Calculations on the P6_3/mmc magnesium(0001)/Im-3m vanadium(111) interface with r2SCAN+rVV10 yield a work of separation per unit area of 2.44 J m⁻², a shortest nearest-neighbor distance across the interface of 2.71 Å and a CPD of -0.0393 eV.
With r2SCAN+rVV10, we obtain for P63/mmc NiAs(10-10) on Fm-3m HfN(100) a work of separation per unit area of 1.93 J m⁻², a shortest nearest-neighbor distance across the interface of 2.63 Å and a CPD of 2.86 eV.
Calculations on the Fm-3m strontium oxide (100)/C2/m indium germanate (010) interface with r2SCAN+rVV10 yield a work of separation per unit area of 1.34 J m⁻², a shortest nearest-neighbor distance across the interface of 2.07 Å and an interface dipole (ID) of -1.67 eV.
With r2SCAN+rVV10, we obtain for the Cmcm BaPd(010)/I4/mcm pentamolybdenum trisilicide (110) interface a work of separation per unit area of 1.90 J m⁻², a shortest nearest-neighbor distance across the interface of 2.42 Å and a CPD of -2.75 eV.
With r2SCAN+rVV10, we obtain for the Pnnm Pd2B(101)/I-42d copper gallium sulfide (101) interface (remark: this method failed a lab check: work of separation) a work of separation per unit area of 1.27 J m⁻².
With r2SCAN+rVV10, we obtain for the Fm-3m scandium monosulfide (100)/R-3m antimony(0001) interface a work of separation per unit area of 0.737 J m⁻², a shortest nearest-neighbor distance across the interface of 3.05 Å and a CPD of -1.51 eV.
With r2SCAN+rVV10, we obtain for the Fm-3m titanium nitride (100)/Fm-3m hafnium nitride (100) interface, lattice match 2 a work of separation per unit area of 1.36 J m⁻², a shortest nearest-neighbor distance across the interface of 2.38 Å and a CPD of 0.668 eV.
With r2SCAN+rVV10, we obtain for the F-43m indium phosphide (100)/F-43m copper(I) iodide (100) interface, lattice match 2 a work of separation per unit area of 1.77 J m⁻², a shortest nearest-neighbor distance across the interface of 2.19 Å and an interface dipole (ID) of -0.155 eV.
With r2SCAN+rVV10, we obtain for the Pm-3m barium stannate (100)/P4_12_12 tellurium dioxide (101) interface a work of separation per unit area of 1.25 J m⁻², a shortest nearest-neighbor distance across the interface of 2.03 Å and an interface dipole (ID) of -0.263 eV.
With r2SCAN+rVV10, we obtain for the Fm-3m lead fluoride (110)/Fddd silver selenate (011) interface a work of separation per unit area of 0.540 J m⁻², a shortest nearest-neighbor distance across the interface of 2.38 Å and an interface dipole (ID) of -1.20 eV.
With r2SCAN+rVV10, we obtain for the Fm-3m Co2FeAl(100)/Cmcm Sr3Sn2O7(100) interface (remark: this method failed a lab check: work of separation) a work of separation per unit area of 1.25 J m⁻².
With r2SCAN+rVV10, we obtain for the Fm-3m zirconium carbide (100)/P6_3/mmc lanthanum(0001) interface a work of separation per unit area of 2.11 J m⁻², a shortest nearest-neighbor distance across the interface of 2.60 Å and a CPD of 0.720 eV.